{"formula": "MgFeIr₄Ga₂", "sg": "P4/mmm", "xc": "DFT-r2SCAN", "DOS(EF) (with SOC) [per eV per atom]": 0.17}
{"formula": "BaCl₂·2H₂O", "sg": "P2₁/c", "xc": "DFT-r2SCAN", "n-type DOS effective mass [m₀]": 0.42, "effective density of states at the conduction band edge at room temperature [cm⁻³]": 6.7e+18, "energy of the next conduction band above the lowest one [eV]": 0.89, "valence-band hole effective mass [m₀]": 5.9, "mh* (DOS) [m₀]": 5.5, "effective density of states for holes at room temperature [cm⁻³]": 3.3e+20}
{"formula": "Ce₃NiSi₃", "sg": "Imm2", "xc": "DFT-r2SCAN", "average QTAIM atomic volume of Ce [Å3]": 22.7, "average QTAIM atomic volume of Ni [Å3]": 17.1, "average QTAIM atomic volume of Si [Å3]": 23.0}
{"formula": "C₂₈H₃₂Br₂CuN₈O₂", "sg": "P1̄", "xc": "r2SCAN+rVV10", "K/μ": 3.12, "longitudinal elastic wave velocity (vl) [km/s]": 3.51, "vt [km/s]": 1.66, "average speed of sound [km/s]": 1.87, "Debye temp. [K]": 261, "minimum lattice thermal conductivity [W m-1 K-1]": 0.83}
{"formula": "BaGdCuFeO₅", "sg": "P4mm", "xc": "r2SCAN+U", "ΔEf [eV per atom]": -2.46}
{"formula": "BaAlSiH", "sg": "P3m1", "xc": "DFT-r2SCAN", "Al quadrupolar coupling constant CQ (absolute value) [MHz]": 4.56, "maximum aluminum nuclear quadrupole resonance (NQR) frequency [MHz]": 1.37, "principal component of the electric field gradient at the silicon site [×10²¹ V/m²]": -1.67, "EFG asymmetry parameter η at the Si site": 0.00, "principal component of the electric field gradient at the hydrogen site [×10²¹ V/m²]": 0.50, "EFG asymmetry parameter η at the H site": 0.00}
{"formula": "TlV₄O₈", "sg": "Cm", "xc": "r2SCAN+U", "Curie temperature [K]": 130, "mean-field ordering temperature [K]": 221, "asymptotic Curie temperature [K]": 196, "spin-wave bandwidth [meV]": 172, "spin-wave stiffness coefficient [meV Å²]": 113, "exchange stiffness constant Aex [pJ/m]": 1.5}
{"formula": "SrZn2(AsO4)2", "sg": "P21/c", "xc": "DFT-r2SCAN", "elastic constant C44 [GPa]": 31.2, "elastic constant C55 [GPa]": 16.3, "elastic constant C66 [GPa]": 27.3, "elastic constant C15 [GPa]": -8.2, "elastic constant C25 [GPa]": -5.0, "elastic constant C35 [GPa]": 2.2}
{"formula": "Mg₆Ga₃Sn", "sg": "P2₁/c", "xc": "DFT-r2SCAN", "computed SOC-corrected band gap [eV]": 0.00}
{"formula": "MgZr2In3", "sg": "Cmmm", "xc": "DFT-r2SCAN", "ε′(633 nm)": 7.1, "ε″(633 nm)": 19}
{"formula": "Ca₃La₂Sb₃O₁₄", "sg": "C2/m", "xc": "DFT-r2SCAN", "elastic constant C44 [GPa]": 75.8, "elastic constant C55 [GPa]": 73.5, "elastic constant C66 [GPa]": 78.1, "elastic constant C15 [GPa]": 4.5, "elastic constant C25 [GPa]": 9.0, "elastic constant C35 [GPa]": -6.9}
{"formula": "RbBaPaO₄", "sg": "I4mm", "xc": "DFT-r2SCAN", "per-atom electron population of the occupied Rb(4p) states": 5.9, "Rb 4p-band center vs. VBM (occupied states) [eV]": -9.66, "per-atom electron population of the occupied Ba(5p) states": 5.9, "Ba 5p-band center vs. VBM (occupied states) [eV]": -11.43, "per-atom electron population of the occupied Pa(6d) states": 1.7, "Pa 6d-band center vs. VBM (occupied states) [eV]": -2.83}